Calculated properties

Q: What does GGA-PBE give for the (010) surface of TiTaW2 [Cmm2] (9.2 Å film)?
A: The mean NN distance is 2.722 Å, the slab thickness between the outermost nuclei is 6.930 Å and the minimum nearest-neighbour distance is 2.699 Å.

Task: estimate the r²SCAN result for a (001)-oriented B1 PbS surface (11.8 Å film).
Answer: mean NN distance 2.705 Å, slab thickness between the outermost nuclei 8.974 Å and minimum nearest-neighbour distance 2.701 Å

Q: What does GGA-PBE give for a 2D sheet of Mo4Te7Se?
A: The mean NN distance is 2.667 Å, the distance between the outermost atomic planes is 3.681 Å, the lattice parameter a is 7.029 Å, the average nearest-neighbor distance around Se (CN = 3) is 2.553 Å and the average nearest-neighbor distance around Te (CN = 3) is 2.729 Å.

Task: estimate the GGA-PBEsol result for a (100)-oriented Ru2PAs surface [Pmn21] (9.6 Å film).
Answer: mean NN distance 2.325 Å, slab thickness between the outermost nuclei 8.377 Å and minimum nearest-neighbour distance 2.207 Å

Task: estimate the GGA-PBEsol result for the (110) surface of Heusler MnRh2Ge [Fm-3m] (8.5 Å film).
Answer: mean NN distance 2.532 Å, slab thickness between the outermost nuclei 6.632 Å and minimum nearest-neighbour distance 2.470 Å

Task: estimate the rev-vdW-DF2 result for a sheet of α-SnS [Pnma] (5 layers).
Answer: mean NN distance 2.636 Å, distance between the outermost atomic planes 25.56 Å and average interlayer spacing 5.663 Å

Q: What does GGA-PBEsol give for a (010)-oriented Ga2AsN surface [Cm] (5.3 Å film)?
A: The mean NN distance is 2.024 Å, the slab thickness between the outermost nuclei is 4.522 Å and the minimum nearest-neighbour distance is 1.854 Å.

Q: What does GGA-PBEsol give for the (11-20) surface of Co6Cu [R-3m] (3.7 Å film)?
A: The mean NN distance is 2.301 Å, the slab thickness between the outermost nuclei is 2.429 Å and the minimum nearest-neighbour distance is 2.211 Å.

Q: What does GGA-PBEsol give for the (100) surface of K5Sr2As3 [I4/mmm] (8.1 Å film)?
A: The mean NN distance is 3.236 Å, the slab thickness between the outermost nuclei is 6.346 Å and the minimum nearest-neighbour distance is 3.075 Å.

Q: What does r²SCAN give for a (001)-oriented rock-salt TiC surface (10.7 Å film)?
A: The mean NN distance is 2.128 Å, the slab thickness between the outermost nuclei is 8.724 Å and the minimum nearest-neighbour distance is 2.082 Å.

Task: estimate the GGA-PBEsol result for a (110)-oriented V2MnFe surface [P4/mmm] (8.0 Å film).
Answer: mean NN distance 2.367 Å, slab thickness between the outermost nuclei 6.090 Å and minimum nearest-neighbour distance 2.276 Å

Task: estimate the GGA-PBEsol result for the (010) surface of GaAl3PSb3 [Cm] (10.6 Å film).
Answer: mean NN distance 2.502 Å, slab thickness between the outermost nuclei 9.272 Å and minimum nearest-neighbour distance 2.326 Å